DFT results

r²SCAN predicts that TiAg2 in P6/mmm has a transport spin polarisation Pt (negative for minority spin) of 0.00 %, a ħω_p (minimum over directions) of 4.21 eV, a ħω_p (largest principal component) of 5.72 eV, a product of bulk resistivity and electron mean free path of 9.9 10⁻¹⁶ Ω m², a resistivity–mean free path product along the most favorable axis of 7.1 10⁻¹⁶ Ω m² and a resistivity–mean free path product along the least favorable axis of 12.3 10⁻¹⁶ Ω m².
r²SCAN gives NaCa2 in P-3m1 a transport spin polarisation Pt (negative for minority spin) of -17 %, a ħω_p (minimum over directions) of 2.71 eV, a ħω_p (largest principal component) of 4.22 eV, a product of bulk resistivity and electron mean free path of 23.9 10⁻¹⁶ Ω m², a resistivity–mean free path product along the most favorable axis of 16.1 10⁻¹⁶ Ω m² and a resistivity–mean free path product along the least favorable axis of 31.6 10⁻¹⁶ Ω m².
r²SCAN predicts that Hf2CN in P4/mmm has a transport spin polarisation Pt (negative for minority spin) of 0.00 %, a ħω_p (minimum over directions) of 6.41 eV, a ħω_p (largest principal component) of 6.85 eV, a product of bulk resistivity and electron mean free path of 11.3 10⁻¹⁶ Ω m², a resistivity–mean free path product along the most favorable axis of 10.7 10⁻¹⁶ Ω m² and a resistivity–mean free path product along the least favorable axis of 11.6 10⁻¹⁶ Ω m².
r²SCAN predicts that WOs in Pmma has a transport spin polarisation Pt (negative for minority spin) of 0.00 %, a ħω_p (minimum over directions) of 6.03 eV, a ħω_p (largest principal component) of 6.73 eV, a product of bulk resistivity and electron mean free path of 6.6 10⁻¹⁶ Ω m², a resistivity–mean free path product along the most favorable axis of 6.1 10⁻¹⁶ Ω m² and a resistivity–mean free path product along the least favorable axis of 7.3 10⁻¹⁶ Ω m².
r²SCAN predicts that Co3GeSi5 in P3m1 has a transport spin polarisation Pt (negative for minority spin) of 0.00 %.
r2SCAN+rVV10 gives 1T-MoS2 a transport spin polarisation Pt (negative for minority spin) of 0.00 %, a root mean square Fermi velocity of 4.46 10⁵ m/s, a ħω_p (minimum over directions) of 1.96 eV, a product of bulk resistivity and electron mean free path of 21.0 10⁻¹⁶ Ω m², a resistivity–mean free path product along the most favorable axis of 16.0 10⁻¹⁶ Ω m² and a resistivity–mean free path product along the least favorable axis of 55.3 10⁻¹⁶ Ω m².
r2SCAN+rVV10 gives BiIrSe2 in R-3m a transport spin polarisation Pt (negative for minority spin) of 0.00 %, a root mean square Fermi velocity of 8.49 10⁵ m/s, a ħω_p (minimum over directions) of 1.03 eV, a product of bulk resistivity and electron mean free path of 26.9 10⁻¹⁶ Ω m², a resistivity–mean free path product along the most favorable axis of 18.6 10⁻¹⁶ Ω m² and a resistivity–mean free path product along the least favorable axis of 246.3 10⁻¹⁶ Ω m².
r2SCAN+rVV10 predicts that ThCu5Sn in Pnma has a transport spin polarisation Pt (negative for minority spin) of 0.00 %, a root mean square Fermi velocity of 3.04 10⁵ m/s, a ħω_p (minimum over directions) of 1.58 eV, a product of bulk resistivity and electron mean free path of 35.6 10⁻¹⁶ Ω m², a resistivity–mean free path product along the most favorable axis of 29.0 10⁻¹⁶ Ω m² and a resistivity–mean free path product along the least favorable axis of 57.7 10⁻¹⁶ Ω m².